Simulation summary

Within PBE, P2 Zr1 (space group Pnma, No. 62) (remark: doubtful: it includes the strain energy of another functional's geometry) is found to have an E_f of -1.00 eV/atom.
Li2 O6 Ti1 W1 (space group R3, No. 146) was studied in vdW-DF-cx, where its E_f equals -2.69 eV/atom.
RbI3 (space group I4/mmm) was studied in PET-MAD-S 1.6 (machine-learned potential), where its E_f equals -0.88 eV/atom. Experiment gives RbI3 (Pnma) a formation enthalpy of -82.8 kcal/mol (298 K).
Within SevenNet-l3i5+D3(BJ) (machine-learned potential), CuGaBr4 (space group C2/m) is found to have an E_f of -0.74 eV/atom.
K1 O2 V1 (space group P4/mmm, No. 123) was studied in PBE, where its E_f equals -1.06 eV/atom.
Cu2 Li1 O4 Sc1 (space group P4/mmm, No. 123) was studied in optB88-vdW (remark: doubtful: it includes the strain energy of another functional's geometry), where its E_f equals -1.95 eV/atom.
Within PBE, C3 Mn1 Mo3 (space group Cmcm, No. 63) is found to have an E_f of 0.14 eV/atom.
Within r²SCAN, HfTi3VN5 (space group R3m) (remark: doubtful: it includes the strain energy of another functional's geometry) is found to have an E_f of -1.79 eV/atom.
Within SevenNet-0 (machine-learned potential), Ag1 In1 O4 Sr2 (space group P4/mmm, No. 123) is found to have an E_f of -1.81 eV/atom.
Cd1 O2 Zn1 (space group Cm, No. 8) was studied in PBE, where its E_f equals -1.20 eV/atom.
Within PET-OMat-S (machine-learned potential), In2 P1 Sb1 (space group P3m1, No. 156) (P3m1-ordered, unlike-pair fraction 12%) is found to have an E_f of -0.12 eV/atom.
Ge3 N4 (space group I-43d, No. 220) was studied in PBE (remark: doubtful: it includes the strain energy of another functional's geometry), where its E_f equals 0.01 eV/atom. Measurements on Ge3 N4 (phase not stated) find a formation enthalpy of -15.7 kcal/mol (298 K).